First-principles data

* SrPbSO6 (space group P312): PBEsol volume 13.4 Å^3/atom
* Li2SnN2 (space group P-3m1, #164): PET-OMat-S+D3(BJ) (machine-learned potential) volume 9.9 Å^3/atom